Simulation summary

Compound & Functional & Mean atomic volume [Å3/atom] \\
\hline
half-Heusler LiInSi & r2SCAN+rVV10 & 20 \\